Crystal	Space group	System	Method	Remark	Result
PtCo3Al4	P4/mmm	+1.5% uniaxial strain along [110]	revTPSS	-	reflectance at 589 nm 45.88 %; refractive index at a wavelength of 589 nm 2.675; imaginary part of the refractive index at 589 nm 2.503; refractive index at a wavelength of 193 nm 2.153; imaginary part of the refractive index at 193 nm 2.337
trirutile MgBi₂O₆	-	biaxially strained by +2% in the (001) plane, cell otherwise fixed	GGA-PBEsol	-	reflectance at 589 nm 23.23 %; refractive index at a wavelength of 589 nm 2.671; imaginary part of the refractive index at 589 nm 0.664; refractive index at a wavelength of 193 nm 2.165; imaginary part of the refractive index at 193 nm 0.931
NbZrAl₄	F4̄3m	-	r²SCAN	-	reflectance at 589 nm 52.28 %; refractive index at a wavelength of 589 nm 3.708; imaginary part of the refractive index at 589 nm 2.986; refractive index at a wavelength of 193 nm 1.292; imaginary part of the refractive index at 193 nm 2.720
WAlO₄	C2/m	-	GGA-PBEsol	doubtful: two programs disagree under PBEsol	reflectance at 589 nm 22.80 %; imaginary part of the refractive index at 193 nm 0.655
Ga₃B₃As₄Sb₂	P3m1	with the lattice vectors of Al₃B₃As₄Sb₂	r²SCAN	-	reflectance at 589 nm 35.44 %; refractive index at a wavelength of 589 nm 3.879; imaginary part of the refractive index at 589 nm 0.479; refractive index at a wavelength of 193 nm 1.399; imaginary part of the refractive index at 193 nm 2.914
Hf3NbC2Si2	P-3m1	P-3m1 order with 0% unlike pairs	GGA-PBEsol	-	reflectance at 589 nm 48.46 %; refractive index at a wavelength of 589 nm 3.309; imaginary part of the refractive index at 589 nm 2.667; refractive index at a wavelength of 193 nm 1.967; imaginary part of the refractive index at 193 nm 2.174
AuCu3	Pmm2	-	revTPSS	-	reflectance at 589 nm 68.27 %; refractive index at a wavelength of 589 nm 1.623; imaginary part of the refractive index at 589 nm 3.685; refractive index at a wavelength of 193 nm 1.222; imaginary part of the refractive index at 193 nm 1.410
GaP5	Cc	at 6 GPa	r2SCAN+D3(BJ)	-	reflectance at 589 nm 53.59 %; refractive index at a wavelength of 589 nm 4.744; imaginary part of the refractive index at 589 nm 2.810; refractive index at a wavelength of 193 nm 1.441; imaginary part of the refractive index at 193 nm 2.848
antiperovskite Sc3InN	Pm-3m	+1% uniaxial strain along [001]	AM05	-	reflectance at 589 nm 52.94 %; refractive index at a wavelength of 589 nm 4.156; imaginary part of the refractive index at 589 nm 2.957; refractive index at a wavelength of 193 nm 1.096; imaginary part of the refractive index at 193 nm 2.043
AuCd₂SnBi	P3m1	-	SCAN+rVV10	-	reflectance at 589 nm 82.95 %; refractive index at a wavelength of 589 nm 1.374; imaginary part of the refractive index at 589 nm 5.159; refractive index at a wavelength of 193 nm 0.612; imaginary part of the refractive index at 193 nm 1.726
CuAsN₂	Fdd2	I4̄2d-ordered	GGA-PBEsol	-	reflectance at 589 nm 32.55 %; refractive index at a wavelength of 589 nm 3.098; imaginary part of the refractive index at 589 nm 1.256; refractive index at a wavelength of 193 nm 2.269; imaginary part of the refractive index at 193 nm 1.329
Mg₂Y₃	P4/mmm	pressure: 6 GPa	GGA-PBEsol	-	reflectance at 589 nm 56.52 %; imaginary part of the refractive index at 589 nm 3.398; imaginary part of the refractive index at 193 nm 1.671